First-principles data

Cr3Si (Pm-3n), (111) surface, no spin by GGA-PBEsol => E<sub>vac</sub> − E<sub>F</sub> 4.38 eV [experimental value: Cr3Si (phase not stated): work function 3.23 eV (1400 K, thermionic emission)]